Computed values

| Compound | Symmetry | System | Method | Remark | Result |
|---|---|---|---|---|---|
| Ba$_{2}$Se$_{2}$Te | I4/mmm | Br$_\text{Se}$, in the growth that favours it most | r2SCAN+rVV10 with HSE06 band edges | - | formation energy with Fermi level in mid gap 0.89 eV |
| NdP | Fm-3m | (111) surface, ending in half a plane of Nd over P | r2SCAN meta-GGA | - | tensile surface stress averaged over directions -0.6 N/m |
| S$_{2}$Ta$_{3}$ | Aem2 | dilute O$_\text{S}$ | r2SCAN meta-GGA | - | heat of solution at saturation 0.48 eV; change of volume -3.9 Å³ per solute atom |
| AgCsHfTe$_{3}$ | P2$_{1}$/m | N$_\text{Te}$, site 2e at 0.53 0.25 0.87, in the growth that favours it most | r2SCAN+rVV10 with HSE06 band edges | - | formation energy with Fermi level in mid gap 0.77 eV |
| C40 tungsten silicide | - | (10$\bar{1}$0)-oriented surface, top layer half a plane of Si, then Si, from the bulk band edges | HSE06 hybrid DFT | - | electron affinity 3.8 eV |
| Al$_{2}$Ca$_{3}$Ge$_{2}$ | Immm | neutral V$_\text{Ge}$, Ge-rich | r2SCAN meta-GGA | - | unrelaxed formation energy 3.09 eV |
| Ag$_{2}$AlInO$_{4}$ | P$\bar{3}$m1 | V$_\text{Al}$ | HSE06 hybrid DFT | - | transition level above valence band (-1/-2) 0.95 eV; transition level below conduction band (-1/-2) 1.10 eV; transition level above valence band (-2/-3) 1.26 eV; transition level below conduction band (-2/-3) 0.79 eV |
| MgBeSe2 | I-42d | Se vacancy | r2SCAN with HSE06 band edges | further charges may be stable | zero phonon line (electron capture at charge +2) 1.88 eV; relaxation energy (electron capture at charge +2) 1.04 eV; mean phonon energy (electron capture at charge +2) 19 meV; lower bound on the Huang Rhys factor (electron capture at charge +2) 56.1; classical barrier to nonradiative capture (electron capture at charge +2) 0.17 eV; emission peak if radiative (electron capture at charge +2) 0.84 eV |
| Gd2Ir3Al9 | Cmcm | (100) surface plane, outermost layer GdIrAl2, subsurface Al | r2SCAN meta-GGA | - | surface energy 1.8 J/m² |
| Zn$_{0.244}$Mg$_{0.756}$Se | F$\bar{4}$3m | random solid solution | r2SCAN+rVV10 | - | mixing energy 10.0 meV/atom; interaction parameter 0.108 eV per shared site; density 3.74 g/cm³; volume above Vegard's law 0.0 % |
| Sr2BN2F | Pnma | (210) surface, ending in N over F | r2SCAN meta-GGA | - | filled surface states above valence top 0.20 eV; empty surface states below conduction bottom 0.28 eV; tensile surface stress averaged over directions 0.1 N/m |
| HfZrO4 | Pc | Al on Hf's site next to Ga on Hf's site, an ordered alloy | HSE06 hybrid DFT | the host may rearrange around Al_Hf–Ga_Hf(0) | net spin moment (charge 0) 0 μB |